DFT results

| Formula | Space group | System | Functional | Net spin on the atom (in its Voronoi cell) [electrons] |
|---|---|---|---|---|
| monoclinic hafnium dioxide | P2₁/c | La–Zr defect pair (LaHf–ZrHf), charge +2, spin 3/2, about C1 symmetry, nucleus: Hf with 7 O at 2.00 to 2.30 Å, 7.45 Å from the atom with the most spin | r2SCAN on HSE06 geometries | -0.012 |